DFT results

InAl4Sb5 (space group Imm2, no. 44)
functional: MACE-MPA-0+D3(BJ) (machine-learned potential)
θD^el: 241.7 K